Sr₂CaIn₃Bi₆ in C2/m / GGA-PBEsol / density of states within about 0.4 eV of the Fermi level: 0.457 states/eV per atom
YHfRuIr in I4/mmm / r2SCAN meta-GGA / density of states within about 0.4 eV of the Fermi level: 0.356 states/eV per atom / highest zone-centre vibration of the computed cell: 221.1 cm⁻¹ / energy of mixing from YHfIr2 and YHfRu2 in the P4/mmm structure: -41.32 meV/atom
Ti₂Nb₄Ni₅Ru in I4mm / BEEF-vdW / density of states within about 0.4 eV of the Fermi level: 0.998 states/eV per atom
Ag₃Tl₃Te₄Se₂ in C2/m / HSE06 hybrid DFT / density of states within about 0.4 eV of the Fermi level: 0.463 states/eV per atom